DFT results

crystal; space group; case; theory; remark; result
GeSe₂ in non-crystalline form; -; one H2O molecule, deepest energy well in a single cell, centered 2.98 Å from the closest atom of the undisturbed matrix, with a closest contact of 2.59 Å between H and Se; PBE0-D3(BJ) on r²SCAN+rVV10 geometries; "not checked against measurements; a learned potential made the glass"; E_sol (vs. free gas, < 0 if bound) -0.45 eV
GeO₂ in non-crystalline form; -; one triplet O2 molecule, most favorable site in one cell, center to nearest glass atom 3.07 Å before insertion, shortest contact after insertion 2.93 Å for O–O; PBE0-D3(BJ) on r²SCAN+rVV10 geometries; "not checked against measurements; a learned potential made the glass; the search can miss sites where the gas takes an electron or reacts"; E_sol (vs. free gas, < 0 if bound) -0.19 eV
cubic RuSi; Pm3̄m; I at a vacancy trap on the Ru sublattice, I with 8 Si and 6 Ru neighbors, incl. vacancy formation, μ_I from HI with H₂ released, μ_Ru from pure Ru; r²SCAN+rVV10 on rescaled r²SCAN geometries; not checked against measurements; "heat of solution without zero-point correction 9.47 eV; dissolution energy with r2SCAN zero-point correction 9.49 eV"
Ta2C; P-3m1; Ir on C's site, rich limits set by the pure elements or spontaneous vacancies, ignoring other compounds; RPBE on r²SCAN geometries; not checked against measurements; "defect formation energy of dissolved Ir, Ta-rich chemical potentials, bulk Ir reference 4.27 eV; defect formation energy of dissolved Ir, C-rich chemical potentials, bulk Ir reference 6.25 eV"